Computed values

Y0.125La0.875ScO3 [Pnma, #62], randomly mixed alloy | r2SCAN | mixing energy: 5.2 meV/atom | interaction parameter: 0.237 eV per shared site | density: 5.68 g/cm³ | volume above Vegard's law: 0.1 %
Al0.933V0.067Sb [F-43m], random alloy | r2SCAN+rVV10 | formation energy: -0.19 eV per atom